Computed values

Q: What does PBEsol give for ScAgTe2 (P-421m)?
A: The lowest optical phonon frequency at Γ (imaginary shown as negative) is 47.13 cm-1, the average lattice thermal conductivity at 300 K is 1.463 W/(m·K), the phonon thermal conductivity perpendicular to the c-axis at 300 K is 1.485 W/(m·K), the c-axis lattice thermal conductivity at 300 K is 1.419 W/(m·K) and the direction-averaged lattice contribution to the thermal conductivity at 300 K with every element isotopically pure is 1.468 W/(m·K).

Task: estimate the HSE06 result for RhSbSe (#198) (under 10 GPa).
Answer: lowest optical phonon frequency at Γ (imaginary shown as negative) 109.5 cm-1

Task: estimate the HSE06 result for PdAgZn (#107) (remark: doubtful: it relaxed to a cell whose proportions differ from the given one's by over 8%).
Answer: lowest optical phonon frequency at Γ (imaginary shown as negative) 114.1 cm-1

Q: What does GFN1-xTB (tight binding) give for Pb3HgSeTe3 (#38) (remark: doubtful: it relaxed to a cell whose proportions differ from the given one's by over 8%)?
A: The lowest optical phonon frequency at Γ (imaginary shown as negative) is 28.06 cm-1.

Q: What does PET-OMAD-S (machine-learned potential) give for Mg2PtSi2 (#127)?
A: The lowest optical phonon frequency at Γ (imaginary shown as negative) is 30.38 cm-1.

Task: estimate the GFN1-xTB (tight binding) result for GaAl4As5 (#119).
Answer: lowest optical phonon frequency at Γ (imaginary shown as negative) 51.67 cm-1

Task: estimate the PET-OMAD-S (machine-learned potential) result for PbHgSTe (#25).
Answer: lowest optical phonon frequency at Γ (imaginary shown as negative) -29.08 cm-1

Q: What does r2SCAN give for Cu2CdSiSTe2Se (Cm) (+1.2% shear strain between [100] and [010])?
A: The lowest optical phonon frequency at Γ (imaginary shown as negative) is 44.51 cm-1.